Calculated properties

* triclinic Al2C5SiTa3 in P1: revTPSS (remark: doubtful: it includes the strain energy of another functional's geometry) E_f -0.10 eV atom⁻¹
* Ba3Sr3P4O16 in C2/m: DFT-LDA (remark: doubtful: it includes the strain energy of another functional's geometry) E_f -3.38 eV atom⁻¹
* monoclinic HgPdPtTe3 in C2/m: PET-OMat-S (machine-learned potential) E_f -0.35 eV atom⁻¹
* InGaO3 in R3c: DFT (PBEsol) E_f -1.75 eV atom⁻¹
* orthorhombic GeSi4Sn in Imm2: DFT (PBEsol) E_f 0.09 eV atom⁻¹
* orthorhombic SnZn3 in Pmmn: r2SCAN meta-GGA (remark: doubtful: it relaxed to a cell whose proportions differ from the given one's by over 8%) E_f 0.13 eV atom⁻¹
* tetragonal BaGaLiP2 in I-4m2: MACE-MPA-0 (machine-learned potential) E_f -0.79 eV atom⁻¹
* orthorhombic BaCa5LiN2Na in Amm2: PBE+D3(BJ) (remark: doubtful: it includes the strain energy of another functional's geometry) E_f -0.41 eV atom⁻¹